Simulation summary

PbSiGe$_2$ (P-4m2); PBEsol (remark: without LO-TO splitting); top optical phonon: 352 cm⁻¹
Al$_2$PN (R3m); PBE; energy of formation: -0.67 eV per atom
barium zirconium titanium oxide (Ba$_3$Zr$_2$TiO$_9$) (P4/mmm), +0.5% uniaxial strain along [110]; r²SCAN; mean transverse strain: -0.120 %
Sc$_2$Te$_2$Se (I-4m2); PBE; density of states within about 0.2 eV of the Fermi level: 0.251 states/eV per atom
In$_2$PAs (P-4m2), +2% uniaxial strain along [001]; LDA; lowest optical phonon at the zone centre (negative if imaginary): 57.14 cm⁻¹
Mn2As (P4/nmm); LAK; density of states within about 0.4 eV of the Fermi level: 0.660 states/eV per atom; largest spin moment on one atom: 3.331 μB [experiment: Mn2As (phase not stated): ordered moment = 3.5 μB (for Mn, site II, neutron diffraction)]
PbZnSe2 (R-3m); LDA; density of states within about 0.2 eV of the Fermi level: 0.049 states/eV per atom
In$_2$TeS (Fmmm), +1% biaxial strain in the (010) plane; r²SCAN; volume: 30.6 Å³ per atom
CuPt-ordered Ga$_2$PAs, +2% uniaxial strain along [11-20], other dimensions held; PBE; mean distance to the nearest neighbour: 2.418 Å; shortest distance from As to its first shell of neighbours: 2.462 Å; longest distance from As to its first shell of neighbours: 2.493 Å
Zr5WN6 (C2/m); MACE-MPA-0 (machine-learned potential); volume: 11.9 Å³ per atom
ZrHf$_2$GeO$_8$ (Pmm2); PBE; density: 8.037 g/cm³; mean distance to the nearest neighbour: 2.014 Å; lattice constant a: 3.533 Å; lattice constant b: 3.548 Å; lattice constant c: 10.69 Å; mean distance from the Ge site to its 4 nearest neighbours: 1.977 Å
Ga2SeTe2 (R-3m); PBE+D3(BJ); volume: 24.2 Å³ per atom